Simulation summary

Task: estimate the DFT-r2SCAN result for cubic LiPdIn$_{2}$ [Fm$\bar{3}$m] (remark: not checked against measurements).
Answer: electron-phonon coupling constant λ 0.403, transport electron-phonon coupling constant λ_tr 0.426 and logarithmic average phonon energy ω_log 9.45 meV

Q: What does LAK + Landauer transport give for the Σ9 (111)/(-1-15)[1-10] asymmetric tilt grain boundary in bcc Mo (remark: the same calculation in r2SCAN missed its lab check)?
A: The specific resistance is 1.14 fΩ m², the mean electron reflection probability (incident from the (111) grain) is 56.7 %, the mean electron reflection probability (incident from the (-1-15) grain) is 57.7 % and the Landauer conductance per area is 0.5030 ×10¹⁵ S/m².

Task: estimate the DFT-r2SCAN result for an O atom (bonded to 2 In and 1 Ga; 3.05 Å from the defect) at an O vacancy holding one H (charge -1; as H on metal; the missing O was bonded to 2 In and 1 Ga; nearest metals In at 1.8 Å, In at 2.2 Å, Ga at 2.9 Å, Ga at 3.2 Å and Ga at 3.2 Å) in amorphous InGaO_x (In/Ga = 2/1) (remark: such values missed their lab check; a learned potential made the glass; it may ionize in a larger cell; metals trap two of the electrons, and in HSE06 such forms are almost never as stable as charge +1).
Answer: quadrupole coupling C_Q of ¹⁷O 4.27 MHz and field-gradient asymmetry η 0.22

Task: estimate the rev-vdW-DF2 result for the reaction ScCl3* + AlH2* → AlH2Cl* + ScCl2* on Al/Sc-terminated Al3Sc(111) (remark: this method missed its lab check; the saddle is only one stage's, and another may be higher; DFT didn't follow the whole path; the top lies below the separated reactants or products).
Answer: activation barrier from the separately adsorbed reactants 0.68 eV

Q: What does DFT-r2SCAN give for the Sr$_{Hf}$ defect in monoclinic hafnium oxide [P2$_{1}$/c] (net spin 1 μB at charge -1 and 0 μB at charge -2) (remark: one charge is never the lowest (negative U); the host also self-traps holes; from an extrapolated curve; such barriers missed their lab check, and real ones can be far lower)?
A: The classical capture barrier from the configuration-coordinate curves (hole capture at charge -2) is 0.07 eV and the Marcus capture barrier (hole capture at charge -2) is 0.11 eV.

Task: estimate the r2SCAN+rVV10 result for hydroxylated anatase TiO$_{2}$(001) with 4.7 terminal OH/nm² after adsorption of 4.7 HF/nm² (1.28 nm² cell) (remark: a rebuilt layer, which a real surface needn't reach).
Answer: mean Bader charge (added H bonded to 1 O) 0.63 e and mean H-O bond length (added H bonded to 1 O) 0.980 Å

Task: estimate the PBE0-D3(BJ)/SMD//B3LYP-D4 result for the silicon nitride wet-etch step in which water, aided by HF, cleaves the Si-N bond of the model cluster Si(NH$_{2}$)$_{3}$-NH$_{2}$ in aqueous solution (3 further explicit waters, etchant at 1 mol/L, associative path) (remark: this method missed its lab check; ωB97M-V's Si-N barriers are far below those from measured etch rates).
Answer: Gibbs energy barrier at 25 °C (largest rise from the reactants or any minimum reached first, even off the path) 64.8 kJ/mol and log10 of the Eyring rate per bond in s⁻¹ (25 °C, 1 mol/L of etchant) 1.4

Q: What does DFT-r2SCAN give for Mo at the Ru(0001)/Si-terminated 3C-SiC(111) coincidence interface (most stable site, one solute atom per 0.76 nm², matched at 4:3 surface cells, rotated by 30°, SiC strained by 1.4% and 1.4%) (remark: an idealized interface, with no sites tried inside the SiC)?
A: The shortest Mo-C distance from the solute is 2.57 Å, the shortest Mo-Ru distance from the solute is 2.67 Å, the shortest Mo-Si distance from the solute is 2.81 Å, the Bader charge of the Mo solute is 0.83 e, the Hirshfeld magnetic moment of the Mo solute is 0.00 μB and the Voronoi volume of the Mo solute is 14.4 Å³.

Q: What does PBE0-D3(BJ)//ωB97X-D3(BJ) give for the gas-phase dissociation MoF5(NCO) → MoF4(NCO) + F (remark: not checked against measurements)?
A: The bond dissociation energy at 0 K is 3.51 eV.

Task: estimate the DFT-r2SCAN result for the (21$\bar{3}$2)-twin boundary in AlB$_{2}$-prototype TiB$_{2}$ (remark: not checked against measurements).
Answer: work of separation to the crystal's plain, relaxed faces 3.97 J/m² and work of cleaving the perfect crystal on the boundary's planes 7.59 J/m²

Q: What does ωB97M-V//PBE0-D3(BJ) give for the gas-phase reaction TeEt2 + H2O → TeEt(OH) + C2H6 (remark: not checked against measurements; the barrier from the reactants' complex may be much higher)?
A: The activation enthalpy at 298 K (one step, from separated reactants) is 262.1 kJ/mol, the Gibbs energy of activation at 298 K and 1 bar (one step, from separated reactants) is 306 kJ/mol, the Gibbs energy of activation at 500 K and 1 bar (one step, from separated reactants) is 335 kJ/mol and the Gibbs energy of activation at 700 K and 1 bar (one step, from separated reactants) is 364 kJ/mol.

Q: What does r2SCAN+rVV10 give for the reaction Si-O + HCl → Si-Cl + H-O of one molecule with one Si-O bond in a-SiO$_{2}$ (at one 1.61 Å bond picked as typical, with the attacked Si bonded to 4 O, and the leaving O to 2 Si at an angle of 158° to the bond, in the product) (remark: a learned potential made the glass)?
A: The distance from the attacked Si to the leaving O is 3.27 Å, the distance from the attacked Si to the molecule's Cl is 2.04 Å, the distance from the molecule's Cl to the transferred H is 2.36 Å and the distance from the leaving O to the transferred H is 0.96 Å.